DFT results

RS-DDH predicts that a neutral H vacancy in CsHSe in R3m (36-atom cell) has a computed E_gap (HOMO-LUMO) of 3.040 eV, a total magnetization of the cell of 1 Bohr magnetons and a largest local magnetic moment (spin contribution) of 0.517 Bohr magnetons.